GGA-PBEsol predicts that Pt$_4$Cu$_3$Al$_3$ intermetallic (P3m1, no. 156) has an electronic density of states near the Fermi level (within about 0.4 eV) of 0.356 states/eV per atom.
r2SCAN+D3(BJ)-ATM predicts that a Na atom occupying an Al lattice site (NaAl) in Pt$_2$CuAl intermetallic (P4/mmm, no. 123) (sublattice concentration 1/8) has an electronic density of states near the Fermi level (within about 0.4 eV) of 0.241 states/eV per atom.
HSEsol gives a Sn atom occupying a Pd lattice site (SnPd) in Cu3Au-type Cu$_3$Pd (sublattice concentration 1/8) an electronic density of states near the Fermi level (within about 0.4 eV) of 0.192 states/eV per atom.
HSE predicts that a neutral Ru vacancy (VRu) in Ta$_3$WRu$_2$ intermetallic (P4/mmm, no. 123) (cell size N$_{atoms}$ = 24) has an electronic density of states near the Fermi level (within about 0.4 eV) of 0.380 states/eV per atom.
r2SCAN+SOC gives a Sb atom occupying a Te lattice site (SbTe) (site 2 of 3) in ordered TiS$_{0.5}$Te$_{1.5}$ (Pm, no. 6) (sublattice concentration 1/12) an electronic density of states near the Fermi level (within about 0.4 eV) of 0.398 states/eV per atom.
HSE gives Fe substituting for Ru in YRuGa5 (P4/mmm) (1 in 4) an electronic density of states near the Fermi level (within about 0.4 eV) of 0.297 states/eV per atom.
PBEsol+D3(BJ)-ATM gives Hf$_2$IrAl$_8$ intermetallic (P4/mmm, no. 123) an electronic density of states near the Fermi level (within about 0.4 eV) of 0.363 states/eV per atom.
GFN1-xTB (tight binding) predicts that a Mg atom occupying a Zr lattice site (MgZr) in zirconium sulfide (ZrS) (P4/nmm, no. 129) (12.5% Mg-doped) has an electronic density of states near the Fermi level (within about 0.4 eV) of 3.275 states/eV per atom.